Simulation summary

Calculations on the reaction HF(g) → HF(surface, split or whole) on rearranged form of bare β-Si3N4(0001), after adsorbing 4.7 HF per nm² (1.50 nm² cell) with RPA@PBEsol//r2SCAN+rVV10 (remark: not checked against measurements; a rebuilt layer, which a real surface needn't reach; its edge-sharing tetrahedra may be unusually reactive) yield an average reaction energy from zero to this coverage of -3.94 eV.